Calculations on Bi1 Rh2 Sb1 Zr2 in P-4m2, No. 115 with LDA yield a mixing enthalpy with respect to F-43m ZrRhSb and F-43m ZrRhBi of 2.174 meV atom⁻¹.